According to r²SCAN-D4/SMD//B3LYP-D4, Si–O bond cleavage in Si(OSiH<sub>3</sub>)F<sub>2</sub>-OSiH<sub>3</sub> (SiO<sub>2</sub> cluster model) by HF with H<sub>3</sub>PO<sub>4</sub> in aqueous solution (3 further explicit waters, etchant at 1 mol/L, its parts already together, associative path) (remark: this method missed its lab check) has a Gibbs free energy of the reactant complex relative to the separated reactants at 25 °C of 33.8 kJ/mol, a G<sub>rel</sub> of the 1st TS (forming Si–F bond, 25 °C, zero at separated reactants) of 47.2 kJ/mol, a Gibbs free energy of the first intermediate (adduct) relative to the separated reactants at 25 °C of 19.1 kJ/mol, a G<sub>rel</sub> of intermediate 2 (adduct, 25 °C, reference: reactants at infinite separation) of 33.0 kJ/mol, a G<sub>rel</sub> of the 3rd TS (Si-O bond-breaking step, T = 25 °C, zero at isolated reactants) of 43.9 kJ/mol and a free energy of the product complex with respect to the isolated reactants at 25 °C of 27.0 kJ/mol.
According to ωB97M-V/SMD//B3LYP-D4, aqueous Ge-H bond breaking on germanium (GeH(GeH<sub>3</sub>)<sub>2</sub>-H cluster) with HF as the etching species (1 further explicit water, etchant at 1 mol/L, direct path with no adduct) (remark: this method missed its lab check) has a Gibbs free energy of the reactant complex relative to the separated reactants at 25 °C of 26.1 kJ/mol, an activation free energy ΔG‡ for Ge–H scission with Ge–F bond formation and H transfer at 25 °C (referenced to infinitely separated reactants) of 159.8 kJ/mol and a free energy of the product complex with respect to the isolated reactants at 25 °C of 8.3 kJ/mol.
According to r²SCAN-D4/SMD//B3LYP-D4, Ge–Ge bond rupture on H₂O attack in aqueous medium (germanium represented by the cluster GeH(GeH<sub>3</sub>)<sub>2</sub>–GeH<sub>3</sub>) (3 further explicit waters, in pure water, direct path with no adduct) (remark: this method missed its lab check) has a Gibbs free energy of the reactant complex relative to the separated reactants at 25 °C of 17.6 kJ/mol, a Gibbs energy of the first intermediate relative to the separated reactants (with the bond broken and a new group on the center, 25 °C) of 157.4 kJ/mol, a Gibbs free energy change at 25 °C from the separated reactants to the second intermediate, with the bond broken and a new group bonded to the central atom of 153.1 kJ/mol and a free energy of the product complex with respect to the isolated reactants at 25 °C of 44.4 kJ/mol.
At the r²SCAN-D4/SMD//B3LYP-D4 level, the aqueous cleavage of the Si-Si bond of Si(OSiH3)(SiH3)2-SiH3 (a cluster model of silicon under its native oxide) by F⁻ (3 further explicit waters, etchant at 1 mol/L, associative path) (remark: this method missed its lab check) shows a Gibbs free energy of the reactant complex relative to the separated reactants at 25 °C of 25.4 kJ/mol, a G<sub>rel</sub> of the 1st TS (forming Si–F bond, 25 °C, zero at separated reactants) of 51.7 kJ/mol, a Gibbs free energy of the first intermediate (adduct) relative to the separated reactants at 25 °C of 40.2 kJ/mol, a Gibbs free energy change at 25 °C from the separated reactants to the second intermediate, with the bond broken and a new group bonded to the central atom of 73.0 kJ/mol, a G<sub>rel</sub> of the 3rd TS (2 H transfers, T = 25 °C, separated reactants as reference) of 84.8 kJ/mol and a free energy of the product complex with respect to the isolated reactants at 25 °C of -48.4 kJ/mol.